With RPBE on rescaled r2SCAN geometries, we obtain for He_i in TiAl (titanium aluminide) (P4/mmm, no. 123) (helium pressure of 1 bar, provided no compound is formed) (remark: not checked against measurements; run without spin, though r2SCAN would give the crystal moments) a base-10 logarithm of the solid solubility of helium at 100 °C in atoms per matrix atom of -54.9, a base-10 logarithm of the solid solubility of helium at 400 °C in atoms per matrix atom of -33.2 and a base-10 logarithm of the solid solubility of helium at 800 °C in atoms per matrix atom of -23.1. With r2SCAN+rVV10 on rescaled r2SCAN geometries, we obtain for He trapped at a vacancy in W (Pm-3n) (the lowest of the inequivalent W sites, vacancies in equilibrium, under 1 bar of He, if no compound forms) (remark: not checked against measurements) a base-10 logarithm of the solid solubility of helium at 100 °C in atoms per matrix atom of -83.1, a base-10 logarithm of the solid solubility of helium at 400 °C in atoms per matrix atom of -48.8 and a base-10 logarithm of the solid solubility of helium at 800 °C in atoms per matrix atom of -32.9. Calculations on interstitial He in Ni2Si (Pnma) (under 1 bar of He, if no compound forms) with PBEsol on rescaled r2SCAN geometries (remark: not checked against measurements) yield a base-10 logarithm of the solid solubility of helium at 100 °C in atoms per matrix atom of -71.5, a base-10 logarithm of the solid solubility of helium at 400 °C in atoms per matrix atom of -42.7 and a base-10 logarithm of the solid solubility of helium at 800 °C in atoms per matrix atom of -29.4. With RPBE on rescaled r2SCAN geometries, we obtain for He_i in TaC (tantalum carbide) (Fm-3m, no. 225) (helium pressure of 1 bar, provided no compound is formed) (remark: not checked against measurements) a base-10 logarithm of the solid solubility of helium at 100 °C in atoms per matrix atom of -89.7, a base-10 logarithm of the solid solubility of helium at 400 °C in atoms per matrix atom of -52.6 and a base-10 logarithm of the solid solubility of helium at 800 °C in atoms per matrix atom of -35.5.